formula, symmetry, case, method, substitution energy [eV]
AuGaAl, I-4m2, "In_Ga center, doped at 1 in 8, biaxially strained by +4.5% in the (001) plane", PET-OMAD-S (machine-learned potential), 0.2
Ge6STe5, P1, "C substituting for Ge (site 4 of 6), 1 in 12", DFT-LDA, 4.7